Simulation summary

With HSE06 on r2SCAN+rVV10 geometries, we obtain for zinc- and hafnium-codoped wurtzite Al<sub>0.67</sub>Sc<sub>0.33</sub>N, with 8.33% and 8.33% of cation sites occupied, respectively (zero stress, one Al<sub>24</sub>Sc<sub>16</sub>Hf<sub>4</sub>Zn<sub>4</sub>N<sub>48</sub> SQS supercell, coherent switching path through the planar layered-hexagonal structure) (remark: not checked against measurements) a switching barrier of 45.5 meV per formula unit.
With DFT-PBEsol, we obtain for zinc- and tin-codoped wurtzite GaN, with 4.17% and 4.17% of cation sites occupied, respectively (zero stress, one Ga<sub>44</sub>Zn<sub>2</sub>Sn<sub>2</sub>N<sub>48</sub> SQS supercell, coherent switching path through the planar layered-hexagonal structure) (remark: not checked against measurements) a switching barrier of 441.9 meV per formula unit, an energy of the reversed state relative to the start, with the dopants left in place of 1.2 meV per formula unit and a spontaneous polarization (half the charge switched along c) of 132.3 μC/cm².
Calculations on the polar Pca2₁ phase of Hf<sub>0.5</sub>Zr<sub>0.5</sub>O<sub>2</sub> with 6.25 cat.% Lu and compensating vacancies on 1.56% of O sites (Hf<sub>15</sub>Zr<sub>15</sub>Lu<sub>2</sub>O<sub>63</sub> SQS (one configuration), (111) film strained biaxially by 0%, collective polarization reversal, o-t-o path) with r2SCAN+rVV10 (remark: not checked against measurements; probably an upper bound) yield a switching barrier of 47.7 meV per formula unit.
Calculations on wurtzite AlN with Ga on 8.33% of the cation sites and Y on 8.33% of the cation sites (stress-free, one quasi-random Al40Ga4Y4N48 cell, uniform polarization reversal through the layered hexagonal structure) with HSE06 on r2SCAN+rVV10 geometries (remark: not checked against measurements) yield a switching barrier of 242.9 meV per formula unit.
Calculations on the polar Pca2₁ phase of HfO<sub>2</sub> with 6.25 cat.% Y and compensating vacancies on 1.56% of O sites (biaxially strained (0%) (001) film, single Hf<sub>30</sub>Y<sub>2</sub>O<sub>63</sub> SQS, coherent polarization reversal by exchange of the polar and nonpolar spacer layers) with r2SCAN+rVV10 (remark: not checked against measurements) yield a switching barrier of 66.2 meV per formula unit, an energy of the reversed state relative to the start, with the dopants left in place of 17.0 meV per formula unit and a spontaneous polarization (half the charge switched along c) of 49.2 μC/cm².
With DFT-PBEsol, we obtain for polar Pca2₁ HfO<sub>2</sub> with cation-site fractions of 6.25% Mg and 6.25% Mo (stress-free, one SQS (Hf<sub>28</sub>Mg<sub>2</sub>Mo<sub>2</sub>O<sub>64</sub>), homogeneous switching, polar layers become spacers and spacers become polar) (remark: not checked against measurements; another path to the same state is lower) a switching barrier of 65.2 meV per formula unit.
With DFT-PBEsol, we obtain for beryllium- and zirconium-codoped wurtzite GaN, with 25% and 25% of cation sites occupied, respectively (zero stress, one Ga<sub>24</sub>Be<sub>12</sub>Zr<sub>12</sub>N<sub>48</sub> SQS supercell, best unconstrained minimum-energy path found for switching 48 f.u.) (remark: not checked against measurements) a switching barrier of 61.7 meV per formula unit.
Calculations on polar Pca2₁ HfO<sub>2</sub> with cation-site fractions of 6.25% Ba and 12.5% Ta (cell relaxed to zero stress, single Hf<sub>26</sub>Ta<sub>4</sub>Ba<sub>2</sub>O<sub>64</sub> SQS, all units switched together through Pbcm, oxygen penetrating the cation planes) with HSE06 on r2SCAN+rVV10 geometries (remark: not checked against measurements) yield a switching barrier of 120.4 meV per formula unit.
Calculations on magnesium- and hafnium-codoped wurtzite AlN, with 16.7% and 16.7% of cation sites occupied, respectively ((0001)-oriented film at 0% biaxial strain, single Al<sub>32</sub>Mg<sub>8</sub>Hf<sub>8</sub>N<sub>48</sub> special quasirandom structure, lowest unconstrained polarization-switching path found for 48 formula units) with r2SCAN+rVV10 (remark: not checked against measurements) yield a switching barrier of 64.4 meV per formula unit.
With DFT-r2SCAN, we obtain for Pca2₁ HfO<sub>2</sub> with 12.5% Ti on the cation sites (Hf<sub>28</sub>Ti<sub>4</sub>O<sub>64</sub> SQS (one configuration), (111) film strained biaxially by -2%, collective polarization reversal, o-t-o path) (remark: not checked against measurements; the tetragonal structure is distorted) a switching barrier of 43.7 meV per formula unit, an energy of the reversed state relative to the start, with the dopants left in place of -2.6 meV per formula unit and a spontaneous polarization (half the charge switched along c) of 56.8 μC/cm².
With DFT-PBEsol, we obtain for La- and H-doped o-ZrO<sub>2</sub> (Pca2₁), La on 3.12% of cation sites and H on 1.56% of anion sites (stress-free, one SQS (Zr<sub>31</sub>LaO<sub>63</sub>H), homogeneous switching, polar layers become spacers and spacers become polar) (remark: not checked against measurements) a switching barrier of 47.0 meV per formula unit, an energy of the reversed state relative to the start, with the dopants left in place of 13.8 meV per formula unit and a spontaneous polarization (half the charge switched along c) of 52.3 μC/cm².
With HSE06 on r2SCAN+rVV10 geometries, we obtain for Y- and H-doped o-Hf<sub>0.5</sub>Zr<sub>0.5</sub>O<sub>2</sub> (Pca2₁), Y on 3.12% of cation sites and H on 1.56% of anion sites (fully relaxed, one Zr<sub>16</sub>Hf<sub>15</sub>YO<sub>63</sub>H SQS, uniform switching through the tetragonal P4_2/nmc structure) (remark: not checked against measurements) a switching barrier of 55.6 meV per formula unit.
With DFT-r2SCAN, we obtain for polar orthorhombic (Pca21) Hf<sub>0.5</sub>Zr<sub>0.5</sub>O<sub>2</sub> ((101)-oriented film at -3% biaxial strain, single Hf<sub>16</sub>Zr<sub>16</sub>O<sub>64</sub> special quasirandom structure, lowest unconstrained polarization-switching path found for 32 formula units) (remark: not checked against measurements; the path passes a structure below both polar states; its saddle is one of uniform reversal) a switching barrier of 14.9 meV per formula unit.
With r2SCAN+rVV10, we obtain for polar orthorhombic (Pca21) Hf0.5Zr0.5O2 with Mg on 6.25% of the cation sites and W on 6.25% of the cation sites (stress-free, one quasi-random Hf14Zr14Mg2W2O64 cell, uniform polarization reversal with the polar and spacer layers swapping roles) (remark: not checked against measurements; another path to the same state is lower) a switching barrier of 69.8 meV per formula unit.
Calculations on wurtzite ZnO with 8.33% of the anions replaced by S (zero stress, Zn<sub>48</sub>O<sub>44</sub>S<sub>4</sub> supercell, lowest-energy unconstrained polarization switching path found for 48 formula units) with DFT-PBEsol (remark: not checked against measurements) yield a switching barrier of 60.0 meV per formula unit.
With r2SCAN+rVV10, we obtain for wurtzite GaN doped with 8.33% In on the cation sites ((0001)-oriented film at 0% biaxial strain, single Ga<sub>44</sub>In<sub>4</sub>N<sub>48</sub> special quasirandom structure, lowest unconstrained polarization-switching path found for 48 formula units) (remark: not checked against measurements) a switching barrier of 119.7 meV per formula unit.